Relaxed structures from a DFT study of an O vacancy near the interface of amorphous Al2O3 on ZnO(11-20)

They can include metastable forms and reference structures, such as a clean host or a free molecule. Learned potentials proposed many of the starting structures, and made any amorphous part.

A periodic cell (Al100O277Zn128), relaxed in HSE06:
505
Lattice="11.2082 10.4233 0 -11.2082 10.4233 0 0 0 24.4161" pbc="T T T"
Zn 7.437 13.234 0.247
O -3.705 10.41 0.415
O -7.261 7.153 0.492
O 3.935 7.227 0.504
Zn -1.736 10.199 0.541
O -1.432 1.724 0.596
Zn 3.804 5.232 0.623
Zn -3.66 7.071 0.58
O 7.565 10.074 0.562
Zn 9.563 10.206 0.582
O -1.226 12.079 0.558
O -3.731 15.106 0.605
Zn 3.808 15.579 0.611
O 1.843 4.643 0.746
O -3.667 4.844 0.696
O 1.855 15.046 0.732
Zn 1.855 2.649 0.8
O -1.703 7.207 0.789
Zn 1.967 7.925 0.762
Zn 7.626 7.912 0.78
O -9.167 9.811 0.795
O 1.979 9.823 0.802
O 3.756 12.506 0.822
O -7.446 12.55 0.825
Zn 1.825 13.048 0.789
O -1.74 17.7 0.811
Zn 1.982 18.333 0.754
Zn -1.771 5.143 0.902
Zn -7.441 10.549 0.91
Zn 3.724 10.492 0.913
Zn -1.94 15.639 0.892
O 6.739 12.581 2.145
Zn -6.363 7.828 2.242
Zn -4.476 10.597 2.218
Zn -0.872 12.938 2.246
Zn -4.581 15.617 2.229
Zn -0.83 2.474 2.293
O 4.701 4.694 2.28
O -4.551 7.13 2.333
O 6.681 7.219 2.334
Zn 4.834 7.84 2.254
O -6.333 9.803 2.306
O -0.874 9.76 2.309
O 4.88 9.843 2.322
O 10.399 9.769 2.336
Zn -10.149 10.39 2.337
Zn 0.977 10.418 2.323
Zn 6.74 10.587 2.264
O -4.567 12.522 2.327
O -0.831 14.952 2.336
O 4.7 15.044 2.282
O 1.069 1.958 2.398
O -0.789 4.479 2.397
Zn -4.612 5.13 2.372
O 1.097 7.194 2.421
Zn -0.777 7.816 2.392
O 1.057 12.404 2.408
Zn -6.361 13.139 2.4
Zn 4.846 13.078 2.382
Zn 1.012 15.652 2.441
O 1.122 17.607 2.419
Zn -0.737 18.232 2.406
Zn 1.038 5.245 2.467
O -3.616 9.798 3.847
O -1.728 1.942 3.949
O -7.293 7.211 3.892
O 3.901 7.239 3.899
Zn -3.596 7.821 3.895
Zn 7.617 7.816 3.947
O 7.605 9.818 3.874
Zn -7.289 10.419 3.939
Zn -1.75 10.413 3.936
O -1.729 12.396 3.931
Zn 7.626 13.013 3.873
Zn -3.6 13.059 3.884
O -3.627 15.049 3.904
Zn 2.023 2.585 4.003
O -3.608 4.559 3.956
O 2.016 4.571 4.009
Zn -1.742 5.17 4.008
Zn 3.867 5.255 3.961
O -1.732 7.144 3.981
Zn 2.024 7.853 4.009
O -9.17 9.807 3.981
O 2.005 9.823 3.963
Zn 3.885 10.405 3.954
Zn 9.491 10.382 3.963
O -7.324 12.402 3.966
O 3.912 12.394 3.954
Zn 2.028 13.003 3.994
O 2.005 14.989 3.991
Zn -1.751 15.602 3.98
Zn 3.853 15.661 3.953
O -1.72 17.591 3.99
Zn 2.049 18.261 4.013
Zn -6.362 7.802 5.539
Zn -4.49 10.41 5.508
Zn 6.708 10.392 5.539
O 6.712 12.377 5.517
Zn -0.779 12.992 5.547
Zn -4.515 15.627 5.543
O 1.091 1.953 5.619
Zn -0.778 2.561 5.567
O -0.777 4.542 5.6
O 4.818 4.584 5.556
Zn -4.518 5.205 5.568
Zn 1.086 5.187 5.633
O -4.495 7.179 5.56
O 1.095 7.17 5.618
O 6.702 7.19 5.585
Zn -0.785 7.788 5.582
Zn 4.832 7.801 5.553
O -6.362 9.777 5.55
O -0.795 9.771 5.561
O 4.834 9.779 5.556
O 10.434 9.761 5.585
Zn -10.111 10.396 5.596
Zn 1.075 10.402 5.589
O -4.491 12.39 5.555
O 1.098 12.383 5.615
Zn -6.356 13.016 5.564
Zn 4.847 13.016 5.571
O -0.783 14.977 5.581
O 4.817 14.999 5.55
Zn 1.084 15.605 5.622
O 1.11 17.587 5.62
Zn -0.767 18.202 5.598
O -3.562 9.754 7.138
Zn 7.657 12.973 7.145
O -3.567 14.969 7.148
O -1.685 1.921 7.202
Zn 2.051 2.564 7.228
O -3.567 4.532 7.155
O 2.036 4.546 7.234
Zn -1.696 5.153 7.235
Zn 3.902 5.175 7.196
O -1.695 7.135 7.21
O -7.284 7.157 7.174
O 3.911 7.158 7.182
Zn -3.562 7.778 7.188
Zn 2.038 7.779 7.236
Zn 7.65 7.771 7.209
O -9.165 9.757 7.206
O 2.03 9.76 7.197
O 7.649 9.75 7.152
Zn -7.293 10.39 7.167
Zn -1.694 10.37 7.218
Zn 3.901 10.388 7.175
Zn 9.52 10.362 7.232
O -7.286 12.373 7.185
O -1.674 12.354 7.196
O 3.921 12.371 7.184
Zn -3.544 12.983 7.16
Zn 2.046 12.989 7.228
O 2.036 14.97 7.227
Zn -1.693 15.574 7.226
Zn 3.9 15.601 7.191
O -1.69 17.559 7.219
Zn 2.051 18.201 7.238
Zn -0.732 2.515 8.818
O -0.752 4.498 8.842
O 4.845 4.539 8.814
Zn -4.493 5.156 8.767
O -4.473 7.135 8.843
Zn -0.742 7.747 8.814
Zn -6.344 7.771 8.795
Zn 4.859 7.768 8.799
O -6.347 9.745 8.772
O -0.757 9.726 8.844
O 4.857 9.744 8.771
Zn 6.736 10.347 8.794
Zn -10.096 10.371 8.831
Zn -4.468 10.351 8.783
Zn 1.104 10.373 8.827
O -4.452 12.335 8.797
O 6.752 12.332 8.785
Zn -0.73 12.941 8.816
Zn -6.316 12.978 8.785
Zn 4.889 12.979 8.785
O -0.751 14.924 8.839
O 4.843 14.963 8.809
Zn -4.491 15.578 8.765
Zn -0.733 18.168 8.822
O 1.15 1.931 8.872
Zn 1.114 5.132 8.875
O 1.13 7.12 8.873
O 6.731 7.135 8.855
O 1.152 12.356 8.874
Zn 1.116 15.555 8.871
O 1.139 17.543 8.874
O -0.749 20.147 8.855
O -3.543 4.486 10.333
O -3.542 14.912 10.336
O -1.62 1.828 10.449
Zn 3.917 5.136 10.441
O -7.245 7.119 10.428
O -1.65 7.068 10.425
O 3.957 7.119 10.431
O -9.157 9.711 10.412
O -3.513 9.68 10.364
O 2.045 9.713 10.407
O 7.695 9.678 10.37
Zn -7.3 10.37 10.375
Zn 3.902 10.37 10.373
O -1.617 12.254 10.45
O -7.217 12.357 10.409
O 3.99 12.357 10.407
Zn -3.479 12.93 10.386
Zn 7.727 12.927 10.377
Zn 3.917 15.56 10.436
O -1.647 17.491 10.429
Zn 2.119 2.536 10.489
O 2.045 4.531 10.5
Zn -1.667 5.073 10.497
Zn -3.514 7.714 10.46
Zn 2.088 7.747 10.466
Zn 7.696 7.711 10.468
Zn -1.636 10.257 10.549
Zn 2.118 12.96 10.493
O 2.045 14.955 10.498
Zn -1.665 15.496 10.497
Zn 2.093 18.17 10.47
Zn 9.573 10.254 10.556
O -6.279 9.729 11.938
O 4.926 9.729 11.931
Zn -0.577 2.366 12.023
Zn -4.4 5.08 12.012
O 6.8 12.255 12.048
Zn -0.577 12.791 12.025
Zn -4.402 15.502 12.015
O -0.682 4.345 12.084
Zn -0.748 7.612 12.083
Zn -6.331 7.736 12.07
Zn 4.876 7.735 12.07
Zn -4.39 10.224 12.065
Zn 6.816 10.222 12.071
O -4.41 12.256 12.054
Zn -6.319 12.913 12.081
Zn 4.892 12.912 12.078
O -0.682 14.77 12.088
O -6.31 14.938 12.097
O 4.901 14.937 12.091
Zn -0.744 18.033 12.089
O 1.307 1.787 12.15
Zn 1.157 5.09 12.228
O -4.472 7.065 12.242
O 6.734 7.064 12.244
O 1.219 7.154 12.24
O -0.69 9.596 12.214
Zn -10.006 10.235 12.154
Zn 1.199 10.238 12.151
O 1.307 12.212 12.154
Zn 1.159 15.511 12.229
O 1.222 17.576 12.244
O -0.686 20.016 12.218
O -3.192 4.125 13.135
O -3.193 14.548 13.141
O -1.982 6.505 13.213
O -3.14 9.256 13.195
O 8.071 9.253 13.196
O -8.541 9.405 13.224
O 2.666 9.406 13.217
O -1.982 16.927 13.213
O 2.466 4.171 13.403
O 3.75 6.778 13.41
O -7.479 12.023 13.386
O -1.905 11.957 13.43
O 3.731 12.026 13.383
O 9.308 11.954 13.425
Al -3.449 12.869 13.441
Al 7.764 12.868 13.435
O 2.469 14.596 13.4
O 3.753 17.2 13.412
Al -7.054 10.317 13.515
Al 4.152 10.319 13.509
Al -1.545 4.817 13.648
Al 4.004 5.023 13.603
Al -3.351 7.556 13.589
Al 7.857 7.554 13.589
Al 2.287 7.755 13.584
Al 4.007 15.445 13.594
Al 2.289 18.176 13.59
Al -1.545 15.241 13.653
Al 2.18 2.395 13.753
Al 2.181 12.821 13.761
Al -1.623 9.941 13.91
Al 9.588 9.937 13.913
O 0.574 2.866 14.368
O 0.212 5.542 14.351
O 0.573 13.296 14.371
O 0.211 15.967 14.36
O -5.685 9.988 14.486
O 5.529 9.987 14.469
O -0.115 0.258 14.622
O -0.12 10.687 14.618
O -1.278 8.339 14.842
O -4.421 12.425 14.832
O 6.785 12.428 14.822
O -1.278 18.759 14.848
Al -0.815 1.944 14.852
Al -0.816 12.374 14.853
O -6.29 14.639 14.861
O 4.915 14.645 14.86
O -1.687 3.703 15.08
Al -0.073 7.067 15.147
O 1.351 8.119 15.088
O -1.685 14.132 15.088
O 1.354 18.541 15.094
Al -0.07 17.492 15.158
Al 1.285 4.343 15.293
O -3.694 7.319 15.338
O 7.515 7.314 15.336
Al 1.28 14.77 15.304
Al -4.423 10.694 15.395
Al 6.788 10.695 15.382
O -2.661 10.386 15.525
O 8.551 10.397 15.519
O 2.741 5.55 15.703
Al -10.225 9.854 15.722
Al 0.981 9.857 15.711
O 2.412 10.796 15.728
O 2.735 15.978 15.717
O 2.518 2.984 15.78
O -8.789 10.783 15.752
O 2.519 13.414 15.775
Al -5.056 13.645 15.96
Al 6.149 13.646 15.952
Al 3.777 4.156 16.258
O -4.343 4.854 16.253
O -6.23 7.714 16.339
O 4.976 7.712 16.329
Al -2.241 7.804 16.278
Al 3.777 14.586 16.26
O -4.345 15.277 16.264
Al -2.244 18.22 16.28
Al -4.909 6.521 16.436
Al 6.299 6.522 16.437
O -1.072 1.826 16.614
O -0.915 6.651 16.636
O -1.075 12.252 16.613
O -0.913 17.078 16.647
Al -1.232 3.581 16.778
Al -1.234 14.007 16.789
O 0.363 4.373 16.87
Al -8.05 11.937 16.866
Al 3.155 11.942 16.853
O 4.646 13.128 16.947
O 0.366 14.793 16.888
Al 3.44 6.751 16.972
O -6.561 13.125 16.953
Al 3.439 17.175 16.984
O -4.866 10.497 17.084
O 6.334 10.499 17.065
Al -1.757 10.62 17.084
Al 9.45 10.613 17.086
O -0.125 9.743 17.212
O -0.124 20.162 17.221
O -3.937 13.169 17.361
O 7.266 13.167 17.355
O 4.548 5.384 17.462
O 4.556 15.81 17.465
Al -6.181 9.134 17.62
Al 5.018 9.138 17.609
O 1.728 6.825 17.716
O -2.503 8.787 17.692
O 8.693 8.799 17.677
O 1.724 17.257 17.732
O 3.936 10.51 17.844
Al -3.787 4.567 17.909
O -7.257 10.509 17.867
Al -3.787 14.993 17.92
Al 0.19 5.913 17.966
O -4.005 6.571 18.005
Al 0.179 16.35 17.987
O -4.011 17.005 18.006
O -2.022 4.421 18.143
O -2.02 14.863 18.146
Al -4.177 11.687 18.238
Al 7.026 11.678 18.222
O -7.345 7.917 18.401
O 3.856 7.92 18.387
O -9.056 12.037 18.444
O 2.145 12.046 18.426
O -2.525 11.165 18.623
O 8.678 11.164 18.625
O 2.769 14.608 18.848
O 2.768 4.17 18.857
Al -3.621 8.072 18.872
Al 7.574 8.093 18.865
Al -0.117 9.054 18.865
Al -0.108 19.474 18.875
Al 4.5 4.487 19.009
Al 4.501 14.907 19.013
Al 1.324 3.062 19.11
O -0.512 7.324 19.109
Al 2.344 7.678 19.131
O -5.064 9.085 19.148
O 6.128 9.106 19.133
Al 1.317 13.502 19.085
O -0.526 17.754 19.132
Al 2.35 18.101 19.146
Al -8.372 10.578 19.197
Al 2.825 10.584 19.178
O -4.954 14.589 19.232
O 6.259 14.597 19.227
O -9.578 9.27 19.311
O 1.622 9.271 19.297
O -0.34 2.395 19.379
O 0.374 4.763 19.397
O -0.349 12.839 19.361
O 0.383 15.2 19.411
Al -1.244 3.946 19.729
Al -1.247 14.395 19.74
O -4.907 11.885 19.933
O 6.282 11.9 19.903
Al -1.525 11.713 20.079
Al 9.685 11.694 20.091
O -0.827 9.966 20.21
O 10.395 9.971 20.215
O -2.566 2.778 20.328
O -2.575 13.22 20.308
Al -5.484 10.245 20.437
Al 5.71 10.262 20.43
O 2.177 6.665 20.471
O -3.048 7.687 20.496
O 8.146 7.753 20.486
Al 6.961 13.545 20.494
Al -4.25 13.569 20.525
O 2.198 17.095 20.493
Al 2.337 4.831 20.647
Al -1.385 6.928 20.605
O 3.906 10.327 20.641
Al 2.322 15.255 20.646
Al -1.42 17.401 20.65
O 4.194 4.771 20.74
O -7.283 10.316 20.659
O 1.778 13.488 20.843
O 4.19 15.15 20.759
O 1.789 3.061 20.869
O -1.758 5.216 20.891
O -1.752 15.67 20.896
O -4.343 4.347 21.801
O -0.193 7.544 21.765
O -4.568 9.588 21.823
O 6.639 9.68 21.818
O -4.352 14.829 21.81
O -0.17 18.042 21.765
O -1.068 1.207 21.986
Al -0.348 9.996 21.97
O -9.809 10.627 22.041
O 1.365 10.628 22.035
O -1.067 11.652 21.962
Al -0.315 20.395 21.973
Al 5.26 5.138 22.072
O -5.761 6.823 22.134
O 5.451 6.892 22.107
Al 1.603 7.093 22.131
Al -4.112 7.719 22.065
Al 7.098 7.812 22.094
Al 5.272 15.48 22.085
Al 1.678 2.006 22.211
Al 1.641 12.436 22.181
Al 1.604 17.523 22.15
O 1.846 5.282 22.336
Al -8.051 10.145 22.341
Al 3.122 10.135 22.319
O 1.852 15.709 22.346
Al -2.57 4.908 22.48
O -8.267 8.302 22.542
O 2.917 8.298 22.514
Al -2.555 15.39 22.503
O -7.878 12.024 22.738
O 3.284 12.021 22.697
O -2.808 6.713 22.82
O -2.728 17.239 22.758
O -2.448 13.733 23.126
O -2.46 3.304 23.205
Al -1.081 2.285 23.391
Al -6.649 7.899 23.391
Al 4.568 7.956 23.384
O -1.065 9.197 23.39
Al -1.083 12.724 23.381
O 0.682 13.32 23.432
O -1.011 19.651 23.434
O 0.682 2.826 23.476
O 4.503 4.304 23.455
O -0.888 5.28 23.535
Al -0.947 7.345 23.531
O -6.621 9.823 23.548
O 4.509 9.837 23.544
O 4.632 14.59 23.496
Al -0.965 17.783 23.538
Al -4.8 9.941 23.593
Al 6.359 10.183 23.586
O 6.106 12.02 23.625
O -0.915 15.742 23.561
Al 0.861 5.049 23.728
Al 4.529 12.816 23.658
Al -6.637 12.942 23.674
Al 0.836 15.435 23.721
O -4.783 8.159 23.84
O 6.383 8.274 23.782
O 0.886 6.973 23.895
O 0.879 17.392 23.899
Zn -4.112 13.316 24.227
